First-principles data

Crystal & Case & Functional & Remark & Longitudinal surface stress along the 7.67 Å edge of the surface cell (negative if compressive) [N/m] & Surface stress σ$_s$ perpendicular to the 7.67 Å cell vector (negative if compressive) [N/m] & Surface shear stress magnitude along the 7.67 Å cell vector [N/m] \\
\hline
freestanding (111) film of cubic-phase CeO$_2$ (fluorite, space group Fm-3m) with a thickness of 5 cation layers & with 3 H2O taken up on each face per 51 Å² cell & r2SCAN+rVV10 & not checked against measurements & 1.10 & 1.13 & 0.18 \\